Calculated properties

Zr(NEtMe)4 adsorbed on α-cristobalite SiO2(101) with 4.9 single silanols per nm², coverage 0.61 per nm², intact | r²SCAN+rVV10 (remark: at best metastable, as a reacted form is lower in r2SCAN+rVV10) | E_def(surface): 0.43 eV | adsorbate deformation energy: 0.28 eV | interaction energy of adsorbate and substrate frozen in their adsorbed geometries: -1.84 eV | non-local dispersion part of the adsorption energy: -0.66 eV